Computed values

HSE06 hybrid DFT run on FeB2 (Pnma), temperature: 300 finished: κ_L along c at 300 K (HSE06, phonon BTE) = 52.63 W/(m·K)
HSE06 hybrid DFT run on SrCdCl4 (I4_1/a), temperature: 300 finished: κ_L along c at 300 K (HSE06, phonon BTE) = 0.72 W/(m·K)
HSE06 hybrid DFT run on Cu2CdGeSeS3 (Cm), temperature: 300 finished: κ_L along c at 300 K (HSE06, phonon BTE) = 4.17 W/(m·K)
HSE06+D3 run on SiTe (Cmc2_1), temperature: 300 finished: κ_L along c at 300 K (HSE06, phonon BTE) = 13.67 W/(m·K)